DFT results

We ran HSE06 on Ga₂BeCuSi₃BN₈ in Pc, monoclinic and found that its formation energy from the elements is -0.85 eV per atom.

When Al2GeO5 in C2/c is calculated with HSE06, the formation energy from the elements is -2.59 eV per atom.

When Sr2Ce4HfN8 in I4/mmm is calculated with r2SCAN, the formation energy from the elements is -1.31 eV per atom.

We ran r²SCAN+rVV10 on ordered RuTe₀.₂₅Se₁.₇₅ in P2₁, monoclinic and found that its formation energy from the elements is -0.51 eV per atom.